Calculated properties

ωB97X-D3(BJ) gives gaseous ZnHCl (name: chlorohydridozinc) a vibrational wavenumber in the harmonic approximation (mode 1 out of 4, lowest first) of 430 cm-1, a vibrational wavenumber in the harmonic approximation (mode 2 out of 4, lowest first) of 450 cm-1, a vibrational wavenumber in the harmonic approximation (mode 3 out of 4, lowest first) of 450 cm-1 and a vibrational wavenumber in the harmonic approximation (mode 4 out of 4, lowest first) of 2005 cm-1.
a mean-field microkinetic model on r2SCAN+rVV10//rev-vdW-DF2 (worse than guessing on published processes) predicts that thermal-mode ALD of Mo$_3$Si, step 1 MoI$_4$, step 2 Si$_2$H$_6$, on the Si-terminated Mo$_3$Si(110) growth surface (doses: 10 Pa for 2 s then 100 Pa for 10 s, with 5 s purges) (remark: this model missed its lab check; growth from the precursor alone may be false; some by-products' volatility is assumed; self-limited growth, off the film's composition; the amount may depend on the film's assumed reach) has a net Mo loading per cycle at T = 200 °C of 14 atoms/nm² and a net Si loading per cycle at T = 200 °C of 29 atoms/nm².
DFT (r2SCAN) gives cleavage on the (100) plane of silicon (#227) (bulk interplanar distance at the cut d = 1.36 Å) (remark: on a k-mesh that may miss the band edges) a computed E$_g$ with the two halves rigidly pulled apart by 0.15 Å of 0.66 eV, a computed E$_g$ with the two halves rigidly pulled apart by 0.3 Å of 0.44 eV, a computed E$_g$ with the two halves rigidly pulled apart by 0.45 Å of 0.13 eV, a computed E$_g$ with the two halves rigidly pulled apart by 0.6 Å of 0.00 eV, a computed E$_g$ with the two halves rigidly pulled apart by 0.8 Å of 0.00 eV and a computed E$_g$ with the two halves rigidly pulled apart by 1.05 Å of 0.00 eV.
ωB97M-V//ωB97X-D3(BJ) predicts that the gas-phase dissociation CF3C≡CF⁻ → CF3 + C2F⁻ (parent molecule: tetrafluoropropyne) (remark: not checked against measurements) has a D(0 K) of 3.02 eV.
one-shot HSE06 on r2SCAN+rVV10 orbitals and geometries predicts that a free-standing rock-salt (Fm-3m) MgO(100) slab with 8 cation layers (2×2 supercell, 2 NH$_3$ adsorbed on each surface per 35 Å² cell) (remark: not checked against measurements) has a surface energy (mean of both faces, relative to the crystal and free NH3 at 0 K) of 0.7 J m-2, an energy relative to the bulk rock salt (Fm-3m) phase and free NH3 at 0 K of 93.6 meV per cation and a total-energy change on adsorption per NH$_3$ added to the pristine slab (negative if stabilizing) of -0.323 eV.
RPBE + defect scattering theory predicts that the N interstitial in ditantalum silicide (#140) (remark: not checked against measurements; spin-orbit coupling would change it) has a direction-averaged residual resistivity per atomic percent in the dilute limit of 35.7 μΩ cm per at.%.
PBEsol ΔSCF on r2SCAN+rVV10 geometries gives a surface Co atom (bonded to 7 Si, and to C of the adsorbate; 0.3 Å below the adsorbate-free surface's top heavy atom) beside reacted Co(CO)3(NO) (split into C2CoNO3 (on Co and Si) and CO (on Co)) on clean CoSi$_2$(111) with the surface stacking sequence Si/Co/Si (surface coverage 0.91 nm⁻²) (remark: its lab check passed, but had no case like this; its calibration, in a metal, may not carry over; other products may be lower) a BE(Co 2p3/2) relative to the Fermi edge with single-line experimental calibration of 779.09 eV.
hybrid DFT (HSE06) gives the O interstitial next to substitutional N in alpha-germanium (charge-state-specific ground-state geometry) (remark: a charge isn't stable at this strain) a formation energy shift for q = +1 at E$_F$ = E$_V$ under +2% in-plane biaxial strain on (001), energetically preferred orientation of 286 meV.
B2GP-PLYP-D3(BJ)//ωB97X-D3(BJ) predicts that the gas-phase dissociative electron attachment e⁻ + AsH2Et → AsH2 + C2H5⁻ (remark: not checked against measurements) has a 0 K thermochemical limit for the reaction of 2.85 eV.
r2SCAN+rVV10 gives CdSnO$_3$ perovskite (relaxed to zero stress, Pnma symmetry, referred to the pseudocubic cell with a ≤ b ≤ c) (remark: not checked against measurements) a mean interoctahedral B–X–B bond angle of 143.2 deg and a greatest deviation of any interaxial angle from 90° of 1.3 deg.
rev-vdW-DF2 gives B absorbed interstitially just under the Si-terminated TaSi$_2$(10-12) surface (B in its lowest-energy position at depths up to 2.15 Å, 1.0 atoms nm⁻²) a maximal displacement magnitude among host atoms of 0.54 Å and an E$_{strain}$(host) of 1.02 eV.
HSE06 on r2SCAN geometries gives an In atom (bonded to 6 O at 2.09 to 2.28 Å) in amorphous phase of In-Ga-Zn-O with 1:2:1 cation stoichiometry (defect-free, melt-quenched sample 3) (remark: such values missed their lab check, which had only other elements; a learned potential made the glass) a ¹¹⁵In NMR quadrupolar coupling parameter C_Q of 138 MHz.
LDA on r2SCAN geometries gives slip by 1/3[-12-10] on (10-10) in indium nitride (#186) (2.08 Å between the planes across the cut, 3% out-of-plane tensile strain, constant-stress enthalpy including the work term of the normal load) (remark: not checked against measurements) an unstable stacking energy, atoms relaxed only perpendicular to the fault plane of 1428 mJ/m².
scalar-relativistic CCSD(T) predicts that the isolated neutral Co–La diatomic system (energy: CM frame, scattering: classical, potential: repulsive part, state: lowest found) (remark: not checked against measurements; less sure, as one determinant describes the pair poorly) has a σ$_{MT}$(E = 100 eV) of 4.00 Å², a σ$_{MT}$(E = 300 eV) of 2.66 Å², a σ$_{MT}$(E = 1000 eV) of 1.54 Å² and a σ$_{MT}$(E = 3000 eV) of 0.818 Å².
r2SCAN+rVV10 predicts that B-doped wurtzite GaN with B on 8.33% of cation sites (film orientation (0001), -3% biaxial strain, single quasi-random Ga$_{44}$B$_4$N$_{48}$ supercell, mono-domain) has a frozen-ion elastic constant C33 of 545 GPa.
rev-vdW-DF2//r2SCAN+rVV10 predicts that the reaction O-HfCl3* + OH → O-HfCl2(OH)* + Cl (ligand's substitution by a radical; following O-H* + HfCl4 → O-HfCl3* + HCl; the grafted Hf is bonded to one O and one OH of the surface) on alpha-cristobalite SiO$_2$ (101) surface, single silanol coverage 4.9 /nm² (in-plane supercell area 1.63 nm²) (remark: not checked against measurements; a lower path may exist; an electron probably moves on adsorption; the saddle may be that of another motion; the surface has already gained unpaired spins) has an activation barrier from the adsorbed state of 0.65 eV and an effective energy barrier including the desorption step (largest climb from any state to any later state) of 1.03 eV.
PBE0-D3(BJ)//ωB97X-D3(BJ) gives the gas-phase reaction Si(CH3)3(N(CH3)2) + Si(OH)(OSiH3)3 → Si(CH3)3(OSi(OSiH3)3) + HN(CH3)2 (second reactant: a molecular model of a lone silanol; surface modeled: silica) (remark: not checked against measurements) a H(TS) − H(separated reactants) at 298 K on the singlet (S = 0) surface of 17.5 kJ/mol.
TASK on r2SCAN geometries predicts that InGaZnO$_4$ (R3m) containing 3.1×10²¹ cm⁻³ of W_In defects (25% of In sites) (layered Ga/Zn ordering, periodically repeated neutral impurities, r2SCAN lattice of the pure host crystal, spin-orbit coupling not included) (remark: not checked against measurements; dopant states pin the Fermi level, so the carrier count is an estimate) has a tungsten character of the conduction band edge of 18 % and a conduction-band-edge spin splitting ΔE$_c$ (minority − majority) of -0.025 eV.
DD-PBE0 predicts that N on O's site in amorphous InGaZnO4 (mean over sites, Fermi level at the conduction band minimum, against ½N2 and ½O2) (remark: a learned potential made the glass; not checked against measurements, and a related check on crystals missed) has an energy required to form the defect in charge state +1 of 6.17 eV and an energy required to form the defect in charge state -1 of 3.49 eV.
transition-state theory on rev-vdW-DF2//r2SCAN+rVV10 predicts that trimethylamine adsorbed on amorphous Si$_3$N$_4$ with surface densities of 4.3 NH$_2$ and 4.3 NH per nm² (in-plane cell area 1.16 nm²) (remark: not checked against measurements; one patch of a glass that a learned potential made; the slab has a lower form) has an Arrhenius desorption activation energy of the intact molecule at 250 °C of 0.40 eV, a log10(k$_{des}$/s⁻¹) for molecular desorption at 150 °C of 10.9, a log10(k$_{des}$/s⁻¹) for molecular desorption at 250 °C of 11.9, a log10(k$_{des}$/s⁻¹) for molecular desorption at 350 °C of 12.5 and a log10(k$_{des}$/s⁻¹) for molecular desorption at 450 °C of 12.9.
r2SCAN+rVV10 predicts that an m-Hf$_{0.5}$Zr$_{0.5}$O$_2$ (-111) slab in vacuum (P21/c, 2 cation layers) (Hf and Zr planes interleaved one by one, at the film's relaxed in-plane lattice constants, as-cut reference areas, both faces bare) (remark: not checked against measurements) has an avg. bond length (cation layer no. 1 from the higher-vacuum-level surface) of 2.102 Å and an avg. bond length (cation layer no. 2 from the higher-vacuum-level surface) of 2.103 Å.
DFT-PBEsol gives Si-doped polar orthorhombic HfO$_2$ (Pca2₁) with Si on 6.25% of cation sites ((001) film, -2% biaxial strain, Hf$_{30}$Si$_2$O$_{64}$ SQS cell, single domain, axis 1 = long axis, axis 3 ∥ P (fluorite reference)) (remark: not checked against measurements) a stiffness coefficient C44 of 88 GPa, a stiffness coefficient C55 of 73 GPa and a stiffness coefficient C66 of 125 GPa.
RPBE//r2SCAN+rVV10 predicts that the reaction O-H* + Si2Cl6 → O-Si(SiCl3)Cl2* + HCl (first ligand exchange; SiCl3 = trichlorosilyl) on hydroxylated α-Al$_2$O$_3$(0001) surface (15.3 bridging OH nm⁻²) (in-plane supercell area 1.37 nm²) (remark: not checked against measurements; other bonds change too) has a reaction energy with both reactants and products at infinite separation of 0.84 eV, a product-complex energy relative to the separated reactants (products adsorbed, not yet desorbed) of 0.69 eV and a desorption energy of the gaseous product of 0.15 eV.
DFT-PBEsol predicts that randomly placed Al vacancies in rhodium aluminide (#221) (Al-site fraction 24%, overall site fraction 11.8/100) has a Fermi-level DOS per atom of 0.43 states/(eV atom).
rev-vdW-DF2//PBE0-D3(BJ) gives the gas-phase reaction Ti(CH3CH(CH3)O)4 → Ti(CH3CH(CH3)O)3(CH3) + CH3CHO (remark: not checked against measurements) an enthalpy of reaction at 298 K of 185.2 kJ/mol.
ωB97M-V//PBE0-D3(BJ) predicts that the gas-phase reaction CH3NHCH2CH2N(CH3)CH3 → CH3N(CH2)CH3 + CH3NHCH2 (remark: not checked against measurements) has an enthalpy of reaction at 298 K of 295.3 kJ/mol.
r2SCAN ΔSCF on r2SCAN+rVV10 geometries predicts that a Sn atom (in C6H18N3Sn; bonded to 3 N, and to 2 O of the surface) of the adsorbed product of the step O-H* + Sn(NMe2)4 → O-Sn(NMe2)3* + HNMe2 on hydroxylated wurtzite ZnO(0001), with 5.6 bridging OH per nm² (coverage 0.92 per nm²) (remark: not checked against measurements; the slab has an unscreened polarization field; the product may have lower forms) has a core-level Sn 3d5/2 binding-energy shift (relative to Sn bonded to 4 N in gaseous Sn(NMe2)4) of -2.27 eV, an initial-state part of the Sn 3d5/2 shift (relative to Sn bonded to 4 N in gaseous Sn(NMe2)4) of -1.26 eV and a final-state (screening) part of the Sn 3d5/2 shift (relative to Sn bonded to 4 N in gaseous Sn(NMe2)4) of -1.01 eV.
transition-state theory on r2SCAN+rVV10 gives the reaction [S]* + Hf(NMe2)4 → NMe2* + [S]Hf(NMe2)3* (Hf(NMe2)4 = tetrakis(dimethylamido)hafnium) at a full inhibitor layer of butanethiol (bound by BuSH → C4H9* + S* + ½ H2; 2.7 per nm²) on bare W(110) (1.48 nm² cell, gas at 10 Pa) (remark: not checked against measurements; from a constrained structure, not a true saddle; with estimated vibrations) a log10 of the prefactor of the reaction from the adsorbed state in s⁻¹ at 250 °C of 8.5 and a log10 of the first-order rate constant for reaction of the adsorbed species, in s⁻¹, at 250 °C of -1.6.
hybrid DFT (HSE06) predicts that Fe at the Hf position in CdI2-type hafnium disulfide (remark: this charge state isn't settled) has a d$_{NN}$(Fe–S) at q = 0 of 2.35 Å, a displacement of Fe from the lattice site in charge state 0 of 0.01 Å, a d$_{NN}$(Fe–S) at q = -1 of 2.49 Å and a displacement of Fe from the lattice site in charge state -1 of 0.00 Å.
DFT (LDA) gives rutile TiO$_2$ with 1 Mg_Ti and 1 V_O per 8-f.u. cell (pseudomorphic (110) film on SnO$_2$, lowest-energy arrangement identified, space group P1, parent rutile axes, a ≤ b) (remark: not checked against measurements; for one orientation of the dopants) a lattice parameter a of 4.543 Å, a unit-cell dimension b of 4.565 Å, a cell parameter along the c axis of 3.192 Å, a V$_{cell}$/Z of 33.06 Å3 and a greatest deviation of any interaxial angle from 90° of 2.8 deg.
r2SCAN with HSE06 band edges + a polaron self-interaction correction predicts that Be on Si's site in Si2ON2 (Cmc21) (remark: an unsure finite-size correction; a charge may not be stable; such peaks were too low in GaN) has a free-to-bound emission peak (radiative electron capture, initial q = -1) of 2.94 eV.
HISS predicts that an As dangling bond (backed by one As, one Ga and one In) with added H near the interface of Al2O3 on As-terminated In0.5Ga0.5As(001) (d = 0.9 Å into In$_{0.5}$Ga$_{0.5}$As, interface 1: upper As-term. In$_{0.5}$Ga$_{0.5}$As(001)/Al$_2$O$_3$) (remark: one site in one model; a lower structure may be missing; the defect moves or rebonds away from this site; not checked against measurements) has a H binding energy at fixed charge state q = -1 (free-atom reference, positive = bound) of 1.91 eV.